Calculated properties

crystal, space group, case, functional, result
YScInN3, Pmmn, "(010) slab, 7.1 Å thin film", HSE06, theoretical smallest direct gap 2.503 eV
GeTe, R-3m, "sheet, 2 layers", HSE06, theoretical smallest direct gap 0.664 eV
Ga2Al2BAs5, R3m, -, r2SCAN, theoretical smallest direct gap 0.409 eV
RbLiZnO2, C2/m, "(100) slab, 14.3 Å thin film", HISS, theoretical smallest direct gap 3.361 eV
ordered HfS1.5Se0.5, Pm, "nanosheet, thickness 1 layer", optB88-vdW, theoretical smallest direct gap 1.072 eV
LiGeBiTe3, P3m1, "(11-20) surface, 6.4 Å film", LAK, theoretical smallest direct gap 0.868 eV
pyrite-type PbO2, Pa-3, "(110) surface, 7.6 Å film", HSE12s, theoretical smallest direct gap 1.036 eV
ordered GaSe0.75S0.25, C2/m, "nanosheet, thickness 1 layer", HSE06+D3(BJ), theoretical smallest direct gap 3.077 eV; hole mass (harmonic mean over directions) 2.909 m_e